r²SCAN predicts that N replacing P (NP) (site 2 of 2) in Al$_{5}$GaP$_{3}$Sb$_{3}$ (Pmm2) (site fraction 1/6) has a substitutional energy of 0.46 eV.
r²SCAN predicts that Zn substituting for Cu in ZrCuSiP (P4/nmm) (1 in 8) (remark: doubtful) has a substitutional energy of 0.64 eV.